Simulation summary

r2SCAN meta-GGA predicts that a Ga atom (bonded to 4 O and 1 H; to 5 O without the defect; 1.80 Å from the defect) at an O vacancy holding two H (charge 0; as two H on metals; the missing O was bonded to 4 Ga; nearest metals Ga at 1.8 Å, Ga at 2.1 Å, Ga at 2.2 Å, Ga at 2.3 Å and Ga at 3.2 Å) in am-Ga2O3 (remark: such values missed their lab check; a learned potential made the glass) has a nuclear quadrupole coupling constant C_Q of ⁷¹Ga of -15.3 MHz and an electric-field-gradient (EFG) asymmetry η of 0.38.

HSE06 on r2SCAN geometries gives an O atom (neighbours Ga at 1.82 Å (which has 4 O), Ga at 1.90 Å (3 O), Ga at 1.95 Å (5 O); 3.29 Å from the defect) at an O vacancy holding one H (charge 0; as H on metal; the missing O was bonded to 2 Ga and 1 Zn; nearest metals Ga at 1.9 Å, Ga at 2.0 Å, Zn at 2.3 Å, Ga at 3.2 Å and Ga at 3.3 Å) in a-Ga-Zn-O (cation ratio Ga:Zn = 5:1) (remark: not checked against measurements; a learned potential made the glass; it may ionize in a larger cell; this form is never the stable one in HSE06) an isotropic hyperfine interaction constant of the ¹⁷O nucleus of -53.9 MHz, a principal ¹⁷O hyperfine coupling constant of smallest magnitude of -44.8 MHz, a ¹⁷O hyperfine coupling A_yy (intermediate-magnitude principal value) of -45.1 MHz and a ¹⁷O hyperfine principal value (largest in magnitude) of -71.7 MHz.

HSE06+rVV10 on r2SCAN+rVV10 geometries gives one Ir atom on free-standing single-layer h-BN with a one-ring hole of six atoms, mono-H-terminated at its 6 rim atoms (remark: the same calculation in r2SCAN+rVV10 missed its lab check; the top is a crossing of two electronic states) an E_TS − E_free atom for penetration through the sheet of -1.24 eV and an E_TS for penetration vs. adatom on the pristine sheet of -0.34 eV.

DFT (PBEsol) gives Ir [Fm-3m] (fully relaxed (110)[001] shear deformation) (remark: the same calculation in r2SCAN missed its lab check; in r2SCAN an instability sets in before the peak) an ideal shear strength (first maximum of the true stress) of 42.2 GPa.

r2SCAN meta-GGA gives InAs (F-43m) with C on 3.7% of the As sites (6.6×10²⁰ cm⁻³) (periodic array of neutral dopants, at the undoped r2SCAN+rVV10 lattice) (remark: not checked against measurements) an average linear lattice strain if the cell were allowed to relax of -0.639 %, a linear lattice strain per unit dopant concentration of -9.70 Å^3 and a calculated bandgap shift caused solely by the dopants' lattice strain of 0.105 eV.

optB88-vdW//r2SCAN+rVV10 gives the reaction O-H* + Ru(tmm)(CO)3 → O-Ru(CO)3(tmm·H)* (Ru(tmm)(CO)3 = tricarbonyl(trimethylenemethane)ruthenium) at a full inhibitor layer of 2,2,6,6-tetramethyl-3,5-heptanedione (enol) (bound by Hthd + OH* → C11H19O2* + H2O; 1.4 per nm²), less one molecule per cell, on amorphous SiO2 film surface with an areal OH density of 4.1/nm² (1.45 nm² supercell) (remark: not checked against measurements; one patch of a glass that a learned potential made; the slab has a lower form) a ΔE‡ relative to the separated reactants of 0.01 eV, a surface reaction barrier starting from the adsorbed state of 1.05 eV, a change in transition-state energy on inhibition, inhibited minus uninhibited, most favourable site on each surface of 0.11 eV and an energy change of reaction from isolated reactants to adsorbed products of -1.16 eV.

B3LYP-D4/C-PCM gives the aqueous oxidation of the Si-Si bond of Si(OH)2-Si on an edge of a ten-atom cage cut from silicon and capped with H, as on a (100) face (a cluster model of silicon) by HO2⁻ (3 further explicit waters, etchant at 1 mol/L, multistep oxidation) (remark: this method missed its lab check) a free-energy increase ΔG at 25 °C between the two states identified by ωB97M-V as setting the barrier of 48.9 kJ/mol.

r2SCAN ΔSCF on r2SCAN+rVV10 geometries predicts that a surface Ti atom (bonded to 5 N, and to O of the adsorbate; level with the adsorbate-free surface's top heavy atom; one of 2 alike) beside reacted EtCOOH (split into C3H5O2 (on Ti) and H (on Ti)) on clean TiN(100) (at a coverage of 0.86/nm²) (remark: its lab check passed, but had no case like this; its calibration, in a metal, may not carry over; other products may be lower) has a Ti 2p3/2 binding energy (referenced to the Fermi level, calibrated to one measured line) of 455.13 eV.

r2SCAN meta-GGA predicts that As at the Si position in beta-Si3N4 (lowest-energy configuration for each charge state) (remark: not checked against measurements) has a P_min (q = -3, E_F at VBM), lowest principal value of the elastic dipole tensor P_ij (P > 0 for expansion) of 9.8 eV, an intermediate principal double-force moment of the defect (elastic dipole, positive = expansive), charge -3, Fermi level at the top of the valence band of 15.6 eV and a most positive principal value of the elastic dipole tensor for charge state -3, Fermi level pinned at the VBM (positive for an expansive defect) of 20.7 eV.

r2SCAN meta-GGA gives a defect pair of Al at the Y position and a H interstitial in cubic Y2O3 (charge +1, C1 symmetry, local vibrational mode: the 6th highest of 6, mainly a stretch of O-Al) (remark: the structure may be metastable in r2SCAN; may lie within the host's longitudinal optical band) a squared amplitude of the normalised mass-weighted eigenvector on one O atom at a distance of 1.82 Å from the defect Al of 0.41, a fractional contribution of the defect's aluminum atom to the kinetic energy of the mode of 0.14, a squared amplitude of the normalised mass-weighted eigenvector on one O atom at a distance of 1.85 Å from the defect Al of 0.11, a kinetic energy distribution (KED) fraction for one oxygen atom in the vicinity of the defect of 0.05 and a squared amplitude of the normalised mass-weighted eigenvector on one O atom at a distance of 1.83 Å from the defect Al of 0.05.

ωB97M-V//ωB97X-D3(BJ) predicts that the unimolecular decomposition of the free NbF5 cation to F + NbF4⁺ (remark: not checked against measurements) has a dissociation energy (T = 0 K) of 0.26 eV.

rev-vdW-DF2 gives the band of the scissor of NH2 bonded to Al (6 modes per cell) at the reacting site before the step N-H* + HfCl4 → N-HfCl3* + HCl on AlN(10-10) with NH2 and H coadsorbed one per site on all first-layer Al and N atoms respectively (cell area 0.9 nm²) (remark: not checked against measurements) an absolute IR intensity A per cell (E-field perpendicular to the surface) of 96 km/mol.

transition-state theory on HSE06-D3(BJ)//r2SCAN+rVV10 predicts that the reaction OH* + Hhfac → hfac* + H2O (Hhfac = hexafluoroacetylacetone (enol)) on amorphous HfO2 film surface with an areal OH density of 6.7/nm² (in-plane cell area 1.19 nm², pressure of the gas 10 Pa) (remark: r2SCAN+rVV10 missed its lab check on sticking probabilities; one patch of a glass that a learned potential made; with estimated vibrations) has a log10 of the reaction probability per surface collision at 250 °C of -0.2.

rev-vdW-DF2 gives the reaction TiCl4* + Si* → TiCl3* + SiCl* on Si/Ti-terminated C54-TiSi2(131) (axes a < b < c) (remark: this method missed its lab check; the barrier may be too low, as DFT didn't follow the whole path) an E_a relative to separately adsorbed reactants of 0.92 eV.

DFT (PBEsol) predicts that a 5-atom Ir cluster on Ti(0001) (lowest form found, unreacted with the surface) (remark: the same calculation in r2SCAN+rVV10 missed its lab check; a larger cell may hold a lower, longer shape; the program warned about an electronic state; the slab's magnetism may be an artefact) has a formation energy per atom relative to the bulk metal of -0.80 eV, a cluster binding energy per atom with respect to atoms in vacuum (> 0 if bound) of 9.18 eV and a dissociation energy into adsorbed 3-atom and 2-atom clusters of 0.15 eV.

r2SCAN+rVV10 predicts that the 4-cation-layer free-standing (100) slab of α-PbO2-structured TiO2 (Pbcn) (indices based on a 4.5 × 5.5 × 4.9 Å unit cell, bare surfaces) (remark: not checked against measurements) has a surface stress f along the 4.88 Å cell axis (f > 0 for tension) of -5.89 N/m, a surface stress in the in-plane direction orthogonal to the 4.88 Å edge of the surface cell (positive values tensile) of -1.32 N/m and a magnitude of the surface shear stress along the 4.88 Å cell edge of 0.00 N/m.

r2SCAN meta-GGA predicts that Mg-Ti co-doped wurtzite AlN with 16.7% Mg and 16.7% Ti on the cation sites ((0001) film, +3% biaxial strain, one Al32Mg8Ti8N48 SQS, single-domain) (remark: not checked against measurements) has an elastic stiffness coefficient c11 (Voigt notation) of 294 GPa, an elastic stiffness coefficient c12 (Voigt notation) of 110 GPa, an elastic stiffness coefficient c13 (Voigt notation) of 116 GPa, an elastic stiffness coefficient c33 (Voigt notation) of 161 GPa and an elastic stiffness coefficient c44 (Voigt notation) of 118 GPa.

r2SCAN+rVV10 gives the etch step *NbBr + *Br → NbBr2(g) (the Nb is an adatom, and takes Br from the terrace) on Br-covered Nb(110) (0.8 Br atoms per nm² on the terrace) (1.23 nm² surface cell) a Nb-Br separation at the saddle point (bond formed in the reaction) of 2.97 Å, a Nb–Br separation at the saddle point (shortest of 4 bonds broken in the reaction) of 2.70 Å, a Nb–Br separation at the saddle point (longest of 4 bonds broken in the reaction) of 4.27 Å and a lower bound on the imaginary frequency of the transition state of 54 1/cm.

r2SCAN+rVV10//rev-vdW-DF2 gives CoCp adsorbed on Si-terminated CoSi2(111) precovered with 2.0 Co(Cp) per nm² (1.49 nm² cell) (remark: the same calculation in rev-vdW-DF2 missed its lab check on clean surfaces) a formation energy w.r.t. Co(s) + CH4(g) + H2(g) of 5.33 eV.

r2SCAN meta-GGA gives an O atom (bonded to 3 In and 1 Ga at 1.83 to 2.49 Å) in a-In–Ga–Zn–O with cation ratio In:Ga:Zn = 2:2:1 (non-defective cell, melt-quench realization 8) (remark: such values missed their lab check; a learned potential made the glass; the sign means little, as η is near 1) an oxygen-17 quadrupolar coupling C_Q of -2.76 MHz and an electric-field-gradient (EFG) asymmetry η of 0.94.

r2SCAN+rVV10 gives (2,4-dimethylpentadienyl)(ethylcyclopentadienyl)ruthenium adsorbed on bare RuAl(110) (coverage 1.00 per nm², intact) (remark: partly dissociated, with a bond stretched by over 18%) a largest adsorption-induced change in C-C bond length of 0.072 Å.

HSE06 hybrid DFT gives Sn at the Al position in alpha-Al2O3 (charge 0, spin 1/2, about C3 symmetry, nucleus: O with 4 Al at 1.82 to 2.00 Å, 4.21 Å from the atom with the most spin, mean of 3 alike) (remark: this charge is never the stable one) an isotropic ¹⁷O hyperfine constant A_iso of -7.25 MHz, an electron–nuclear dipolar coupling constant T for ¹⁷O (A∥ = A_iso + 2T) of -0.91 MHz, a local spin population from Voronoi analysis of 0.006 electrons, a N_s↑ − N_s↓ in the atom's PAW sphere of 0.001 electrons and an integrated p spin density inside the atomic PAW sphere of 0.004 electrons.

DD-RSH-CAM gives Er at the Hf position in ordered Hf0.5Zr0.5O2 [Cmmm] (remark: a lower state may be missing; this method missed its lab check on levels) a ZPL of the conduction-band-to-defect transition (initial charge state 0) of 5.12 eV, a d_FC (electron capture, initial charge state 0) of 1.57 eV, an average phonon energy for electron capture in charge state 0 of 48 meV, a Huang–Rhys factor S (lower bound, electron capture, q = 0) of 33.0, a classical electron capture barrier for charge state 0 of 2.00 eV and a peak emission energy E_em for electron capture at charge 0 (if radiative) of 3.55 eV.

TASK gives V_O near the a-SiO2/a-InGaZnO4 interface (4.1 Å deep in the a-SiO2 layer measured from interface 1, bonded to 2 Si) (remark: one site in one model; shallow levels aren't counted) a q(E_F = E_VBM), a-InGaZnO4 of 2 e and a stable charge q with the Fermi energy at the amorphous InGaZnO4 conduction-band edge of 0.00 e.

r2SCAN meta-GGA predicts that an O atom (bonded to 2 In and 1 Ga; to 2 In, 1 Ga and 1 Zn without the defect; 2.26 Å from the defect) at an O vacancy holding two H (charge +2; as one H on metal and a hydroxyl; the missing O was bonded to 2 In, 1 Ga and 1 Zn; nearest metals Zn at 1.9 Å, In at 2.2 Å, Ga at 2.4 Å, In at 2.6 Å and Zn at 3.2 Å) in amorphous In-Ga-Zn oxide (In:Ga:Zn = 2:1:2) (remark: not checked against measurements; a learned potential made the glass; without the cell's charged background, about 0.2 eV higher per unit of positive charge; with the core hole its sign may differ) has an O 1s binding energy shift without final-state effects, relative to the O average in the defect-free film of 0.11 eV and an initial-state contribution to the O 1s binding energy shift, referenced to the same atom with no defect present of 0.43 eV.

LAK ΔSCF on r2SCAN geometries predicts that a Zn atom (with a share of the trapped electrons; neighbours O at 1.99 and 2.01 Å; nearest metal Ga at 2.41 Å; 2.21 Å from the defect) at an O vacancy holding one H (charge -1; as H on metal; the missing O was bonded to 2 Ga and 2 Zn; nearest metals Zn at 1.9 Å, Ga at 2.1 Å, Ga at 2.1 Å, Zn at 2.2 Å and Zn at 3.2 Å) in a-Ga-Zn-O (cation ratio Ga:Zn = 1:1) (remark: not checked against measurements; a learned potential made the glass; metals trap two of the electrons, and in HSE06 such forms are almost never as stable as charge +1; without the cell's charged background, about 0.2 eV higher per unit of positive charge) has a Zn 2p BE shift vs. mean Zn BE of the defect-free film of 0.24 eV.

r2SCAN with HSE06 band edges predicts that Ge at the Si position in Si2ON2 [Cmc21] (dopant-favourable growth limit, (Δμ_Ge, Δμ_Si) = (0, -1.69) eV with respect to the elements) (remark: not checked against measurements) has a formation energy E_f of the defect with charge 0 for a Fermi level at the top of the valence band of 1.35 eV, a formation energy E_f of the defect with charge -1 for a Fermi level at the top of the valence band of 7.17 eV, a formation energy E_f of the defect with charge -2 for a Fermi level at the top of the valence band of 11.91 eV and a defect formation energy with E_F halfway between the VBM and CBM of 1.35 eV.

ωB97M-V/SMD//B3LYP-D4 predicts that the ethylenediamine-assisted reaction Si(OSiH3)F2-OSiH3 + H2O (aq, Si-O cleavage, SiO2 cluster model) (3 extra explicit H2O, [etchant] = 1 M, associative pathway) (remark: this method missed its lab check; in ωB97M-V/SMD it lies below a neighboring minimum, so is no barrier from that side) has a free energy of the H-transfer transition state TS3 relative to the isolated reactants at 25 °C of -19.2 kJ/mol.

B2GP-PLYP-D3(BJ)//ωB97X-D3(BJ) gives InH(OH2) → In(OH2) + H (gas phase) (remark: not checked against measurements) a BDE(0 K) of 2.50 eV.

harmonic transition-state theory on r2SCAN+rVV10//rev-vdW-DF2 predicts that surface decomposition of CHCHCHCHC* to CCHCHCHC* + H* on the Al termination of θ-CuAl2(001) (remark: the same calculation in rev-vdW-DF2 missed its lab check on barriers) has a log10 of the forward rate coefficient in s⁻¹ at 200 °C of 4.3, a log10 of the forward rate coefficient in s⁻¹ at 300 °C of 6.0, a log10 of the forward rate coefficient in s⁻¹ at 400 °C of 7.1 and a lg(k_rev/s⁻¹) at 300 °C, site-normalised, unit coverages of 6.4.

CCSD(T)//ωB97X-D3(BJ) gives the gas-phase dissociative ionization e⁻ + GeMe(vinyl) → Ge(vinyl)⁺ + CH3 + 2 e⁻ (remark: not checked against measurements) a thermodynamic threshold (T = 0 K) of 9.64 eV.

HSE06 hybrid DFT gives a substitutional nitrogen impurity (N_O) in amorphous In2O3 (n-type limit (E_F at the CBM), ½N2 and ½O2 reservoirs, O site with pre-defect bonds to In of 2.12, 2.15, 2.17 and 2.47 Å) (remark: a learned potential made the glass; not checked against measurements, and a related check on crystals missed; one site in one model; includes a lasting rearrangement of the glass) a defect formation energy, q = +1 of 4.44 eV.